Simulation summary

r2SCAN+D3(BJ) gives a sheet of monoclinic Bi2ScSbTe6 [Pm] (2 layers) a cleaving energy of 0.33 J/m². r2SCAN+D3(BJ) gives a sheet of monoclinic W2S3Te [P2/m] (1 layer) a cleaving energy of 0.46 J/m². r2SCAN+rVV10 predicts that a sheet of trigonal tin bismuth selenide (SnBiSe) [P3m1] (2 layers) has a cleaving energy of 0.88 J/m². r2SCAN+D3(BJ) gives a sheet of monoclinic SbAsO3 [P2_1/c] (1 layer) a cleaving energy of 0.37 J/m². HSE06+D3 predicts that a sheet of monoclinic hafnium zirconium selenide (Hf2Zr3Se10) [C2/m] (2 layers) has a cleaving energy of 0.26 J/m². r2SCAN+D3(BJ) gives a sheet of rhombohedral Sn2SSe3 [R-3m] (1 layer) a cleaving energy of 0.27 J/m². BEEF-vdW gives a sheet of monoclinic RhPoBr [C2/m] (3 layers) a cleaving energy of 0.20 J/m². rVV10 predicts that a sheet of triclinic indium telluride (In2Te3) [P1] (2 layers) has a cleaving energy of 0.40 J/m². rVV10 predicts that a sheet of trigonal lithium palladium bromide (Li2PdBr6) [P-31m] (2 layers) has a cleaving energy of 0.26 J/m². r2SCAN+D3(BJ) gives a sheet of monoclinic zirconium tin selenide (ZrSn3Se8) [P2/m] (1 layer) a cleaving energy of 0.30 J/m². HSE06+D3 predicts that a sheet of chloromagnesite (MgCl2) (1 layer) has a cleaving energy of 0.15 J/m². r2SCAN+D3(BJ) gives a sheet of monoclinic Sn3S3Se2Te [Cm] (1 layer) a cleaving energy of 0.29 J/m².